Computed values

Compound; Functional; Remark; log10 k at 100 °C (high-pressure limit, k in cm³ molecule⁻¹ s⁻¹); log10 k at 200 °C (high-pressure limit, k in cm³ molecule⁻¹ s⁻¹); log10 k at 300 °C (high-pressure limit, k in cm³ molecule⁻¹ s⁻¹); log10 k at 400 °C (high-pressure limit, k in cm³ molecule⁻¹ s⁻¹)
reaction of SiF₄ with Si₂H₆ to form SiH₃SiF₃ and SiH₃F in the gas phase; transition-state theory with Eckart tunneling on ωB97M-V//ωB97X-D3(BJ); not checked against measurements; -46.5; -39.6; -35.0; -31.8